alpha-Al2O3 in R-3c, F on O's site next to a vacancy of Al, charge -1, spin 1/2, about C1 symmetry, nucleus: Al with 6 O at 1.85 to 1.97 Å, 4.01 Å from the atom with the most spin by hybrid DFT (HSE06) → quadrupole coupling constant CQ(²⁷Al) 2.60 MHz, asymmetry of the EFG tensor 0.73, ∫(ρ↑ − ρ↓) dV over the atom's Voronoi cell 0.005 electrons, s contribution to the site's PAW-sphere spin magnetisation 0.001 electrons, p contribution to the site's PAW-sphere spin magnetisation 0.003 electrons, atomic d spin population ρd (PAW sphere) 0.002 electrons
aluminum nitride, vacancy on the Al sublattice neighboring a substitutional C impurity at the N site, charge -1, spin 1/2, about Cs symmetry, nucleus: Al with 4 N at 1.80 to 1.91 Å, 3.79 Å from the atom with the most spin, mean of 2 alike by hybrid DFT (HSE06) (remark: this charge is never the stable one) → quadrupole coupling constant CQ(²⁷Al) -8.19 MHz, asymmetry of the EFG tensor 0.21, ∫(ρ↑ − ρ↓) dV over the atom's Voronoi cell -0.001 electrons
α-quartz silicon dioxide in P3221, interstitial Cu neighboring a substitutional Al impurity at the Si site, charge -1, spin 1/2, about C2 symmetry, nucleus: Al with 4 O at 1.69 to 1.75 Å, part of the defect, 2.7 Å from the atom with the most spin by r2SCAN on HSE06 geometries (remark: this charge is never the stable one) → quadrupole coupling constant CQ(²⁷Al) -7.54 MHz, ∫(ρ↑ − ρ↓) dV over the atom's Voronoi cell 0.002 electrons